First-principles data

Cs2AuBi (space group Cmcm) / HSE06 hybrid DFT / computed band gap: 1.34 eV
hexagonal Pd2 Sb1 Zr1 (space group No. 194), (10-10) facet, 3.8 Å thick film / DFT (PBEsol) / computed band gap: 0.00 eV
hexagonal Rh3 Ru4 (space group No. 176), (0001) facet, 8.5 Å thick film / HSE06 hybrid DFT / computed band gap: 0.00 eV
tetragonal O2 Te1 U2 (space group No. 139) / HSE06 hybrid DFT (remark: doubtful) / computed band gap: 0.00 eV
rhombohedral Cu1 In4 Pd2 (space group No. 166), (10-11) facet, 10.9 Å thick film / vdW-DF3-opt2 / computed band gap: 0.00 eV
Ir1 La1 Zn1, (11-20) film, ~11 Å thick, outermost Ir replaced by Co / HSE06 hybrid DFT / computed band gap: 0.00 eV
tetragonal Au4 Si1 (space group No. 121), (110) facet, 12.0 Å thick film / HSEsol / computed band gap: 0.00 eV
tetragonal Ba1 Rh2 Zn2 (space group No. 139) / r²SCAN+SOC / computed band gap: 0.00 eV
tetragonal Hg1 Sn1 Te4 Tl2 (space group No. 121), (100) facet, 12.6 Å thick film / HSE06 hybrid DFT / computed band gap: 1.21 eV
tetragonal La2 Sb1 Te3 (space group No. 129), (100) facet, 8.8 Å thick film / HSE06 hybrid DFT / computed band gap: 0.63 eV
Mg2 O3 Zn1, (001) film, slab thickness ca. 13 Å, Miller indices {100} in the underlying cubic lattice, Cd substitution at the outermost Zn positions / HSE06 hybrid DFT / computed band gap: 1.59 eV
monoclinic La1 N2 O1 Ta1 (space group No. 11), (010) facet, 5.8 Å thick film / DFT (PBEsol) / computed band gap: 2.23 eV; vs experimental value: bulk La1 N2 O1 Ta1 (phase not stated): optical gap 2.0 eV (powder, diffuse reflectance onset)
Sr8SiGe3O16 (space group P1) / HSE06 hybrid DFT / computed band gap: 5.62 eV
SrPt2ZnGe (space group I-4m2), (100) surface, 10.8 Å film / HSE06 hybrid DFT / computed band gap: 0.00 eV
orthorhombic La2 Ni1 Sn4 (space group No. 38), (010) facet, 6.8 Å thick film / HSE06 hybrid DFT / computed band gap: 0.00 eV
orthorhombic Ca4 Ge1 O8 Si1 (space group No. 65) / r2SCAN meta-GGA (remark: doubtful: two programs disagree under PBEsol) / computed band gap: 4.75 eV
monoclinic Al3 Ga1 P2 Sb2 (space group No. 8), (010) facet, 10.3 Å thick film / HSE06 hybrid DFT / computed band gap: 1.35 eV
hexagonal Fe1 Sc6 Se2 (space group No. 189), (10-10) facet, 19.0 Å thick film / HSE06 hybrid DFT / computed band gap: 0.00 eV
tetragonal In3 La5 (space group No. 140), (100) facet, 12.7 Å thick film / HISS / computed band gap: 0.00 eV
Mg2ZrTi (space group P4mm), (110) surface, 8.4 Å film / HSE06 hybrid DFT / computed band gap: 0.00 eV
orthorhombic Al2 Ni1 Sr1 (space group No. 63), (001) facet, 10.7 Å thick film / HSE06 hybrid DFT / computed band gap: 0.00 eV
monoclinic Al1 Cl6 In1 (space group No. 5), sheet, 3 layers thick / HISS / computed band gap: 6.06 eV
tetragonal Hf2 Ru1 (space group No. 123), (110) facet, 9.1 Å thick film / DFT-LDA / computed band gap: 0.00 eV
BaPbF6 (space group R-3), (11-20) surface, 11.1 Å film / mBEEF / computed band gap: 3.82 eV
trigonal Ba3 Po1 Se2 (space group No. 164), (10-10) facet, 12.3 Å thick film / HISS+SOC / computed band gap: 1.80 eV
Mg4In3Ga (space group P4/mmm), (110) surface, 11.3 Å film / HSE06 hybrid DFT / computed band gap: 0.00 eV
PtAuAgZn (space group P4mm) / DFT (PBEsol) / computed band gap: 0.00 eV
rhombohedral Ge2 Hg1 S2 (space group No. 166), (11-20) facet, 5.4 Å thick film / HSE06 hybrid DFT / computed band gap: 1.35 eV
orthorhombic Co2 Cu2 Mg1 Y1 (space group No. 44) / r²SCAN-L / computed band gap: 0.00 eV
SrGa5 (space group P6/mmm), (11-20) surface, 11.4 Å film / HSEsol / computed band gap: 0.00 eV
Au3Ag2In (space group P-6m2), (11-20) surface, 8.9 Å film / HSE06 hybrid DFT / computed band gap: 0.00 eV
cubic Ca1 Sn1 Zn1 (space group No. 216) / r²SCAN+D3(BJ)-ATM / computed band gap: 0.00 eV